Computed values

TlSO2Br in Pmmn; r²SCAN+rVV10; electrons per atom (filled shells, Tl 6s) 2.0; band centre from the valence band top (filled shells, Tl 6s) -3.38 eV; electrons per atom (filled shells, Tl 6p) 0.6; band centre from the valence band top (filled shells, Tl 6p) -2.90 eV; electrons per atom (filled shells, S 3p) 2.3; band centre from the valence band top (filled shells, S 3p) -6.14 eV
HfZr in Pmma, orthorhombic; r2SCAN; permittivity at 633 nm (ε1) 1.5; permittivity at 633 nm (ε2) 29
CsKCrO4 in P21/m; r²SCAN shifted to the HSE06 gap; onset of direct absorption at 1 per μm 4.68 eV; theoretical onset above band gap 0.02 eV; onset of direct absorption at 10 per μm 4.75 eV; direct absorption at 589 nm 0.00 per μm; efficiency of an ideal solar cell 0.5 μm thick by direct absorption 0.0 %
ScHf3Fe4 in R-3m, rhombohedral; r2SCAN; permittivity at 633 nm (ε1) 6.7; permittivity at 633 nm (ε2) 28
Ca2Ni3Al9 in Cmcm; r2SCAN; states at the Fermi level 0.18 per eV per atom
MgNiGe3 in Cmmm, orthorhombic; r2SCAN; volume 17.2 Å³ per atom
NbPd2Pt4 in C2/m, monoclinic; r2SCAN; resistivity times mean free path along worst axis 17.5 ×10⁻¹⁶ Ω m²
SrCaZn4 in Imm2, orthorhombic; r2SCAN; resistivity times mean free path along worst axis 18.6 ×10⁻¹⁶ Ω m²
TaNi2P2 in P-3m1; r2SCAN; volume 13.4 Å³ per atom
RhSb2 in P21/c; r²SCAN shifted to the HSE06 gap with spin–orbit coupling; refractive index at 589 nm (at 46° from a) 4.79; refractive index at 589 nm (along b) 5.18; refractive index at 589 nm (at 19° from c) 5.28
Sr2RhSbO6 in P21/c, monoclinic; r²SCAN shifted to the HSE06 gap; refractive index at long wavelengths 2.30; electronic permittivity 5.28; refractive index at 589 nm 2.58; birefringence at long wavelengths 0.029; birefringence at 589 nm 0.045; onset of direct absorption at 1 per μm 2.28 eV
SrMnPdGe2 in I-4m2, tetragonal; r2SCAN; shear modulus 46.4 GPa; Young's modulus 116 GPa; Poisson ratio 0.25; density 6.61 g/cm³; hydrostatic bulk modulus 78.1 GPa; universal anisotropy index 0.19
PbSc3(BO3)4 in R32, rhombohedral; HSE06; theoretical least direct gap 0.96 eV
CaInPuCl6 in P-31c; r²SCAN+U; site moments (Pu) 4.72 μB
LaNi2GaP in P4/nmm, tetragonal; r2SCAN; interband ε2 (3 eV) 11; interband ε2 (5 eV) 9.7
KInAs2O7 in P-1, triclinic; r2SCAN; energy above hull 0.0 meV/atom; cohesive energy 4.29 eV/atom; density 4.13 g/cm³